Computed values

Task: estimate the r²SCAN result for LiDyTi2O6 [Pmc2_1].
Answer: ε_∞ 5.05, lowest zone-center optical phonon frequency 120 cm^-1, highest optical phonon frequency for q → 0 including the nonanalytic term 865 cm^-1 and average frequency of the IR-active modes 252 cm^-1

Q: What does r²SCAN give for SmO(OH) [P2_1]?
A: The ε_∞ is 3.58, the lowest zone-center optical phonon frequency is 59 cm^-1, the highest optical phonon frequency for q → 0 including the nonanalytic term is 3805 cm^-1 and the average frequency of the IR-active modes is 62 cm^-1.

Task: estimate the r²SCAN result for CsGaSe3 [P2_1/c].
Answer: ε_∞ 4.64

Q: What does r²SCAN give for BeB2Se4 [I-42m]?
A: The ε_∞ is 7.18, the lowest zone-center optical phonon frequency is 147 cm^-1, the highest optical phonon frequency for q → 0 including the nonanalytic term is 703 cm^-1 and the dielectric factor 1/ε∞ − 1/ε0 in the Fröhlich coupling is 0.0245.

Q: What does r²SCAN give for scandium phosphate [Cmcm]?
A: The ε_∞ is 3.22, the lowest zone-center optical phonon frequency is 143 cm^-1 and the highest optical phonon frequency for q → 0 including the nonanalytic term is 1188 cm^-1.

Q: What does r²SCAN give for calcium azide [Fddd]?
A: The ε_∞ is 3.01, the lowest zone-center optical phonon frequency is 64 cm^-1 and the highest optical phonon frequency for q → 0 including the nonanalytic term is 2258 cm^-1.

Q: What does r²SCAN give for Li2HgBr4 [Pmn2_1]?
A: The ε_∞ is 3.39.

Q: What does r²SCAN give for Th2AsO5F [P-1]?
A: The ε_∞ is 3.69.